MoAl2 in Cmmm by SevenNet-l3i5 (machine-learned potential) (remark: without LO-TO splitting) -> highest phonon wavenumber at q = 0 (without LO–TO splitting) 366 1/cm
ordered BiBr0.5I2.5, isolated sheet by PBEsol -> E_f -0.70 eV/atom
CuTaS3(001) in Pnma, thickness t = 17.5 Å by HSE06 -> ionisation energy 6.17 eV
WMoS3Te in P3m1, As substitutional on Te (AsTe) (next to 3 Mo), x_As = 16.7% by PBE+D3(BJ) -> length of lattice vector a 3.220 Å, lattice parameter c 24.86 Å, average bond length at the dopant site (3 nearest neighbors) 2.583 Å, ΔV_atom/V_atom -1.240 %
orthorhombic ZnGeN2(010), thickness t = 16.2 Å by PBE -> average nearest-neighbor distance ⟨d_NN⟩ 1.897 Å, slab thickness between the outermost nuclei 15.00 Å, minimum atomic pair distance r_min 1.774 Å
Hf2ZrSe3S2Te, isolated sheet by LDA -> conduction band minimum below the vacuum level 5.29 eV
RhCo in R-3m, (10-11) surface, 9.0 Å film by PBE -> net magnetization 0.99 μB per atom
Zr2CO in P4/mmm by PBE -> density of states N(E) averaged over approximately E_F ± 0.2 eV 0.360 states/eV per atom, average Fermi velocity 7.479 10⁵ m/s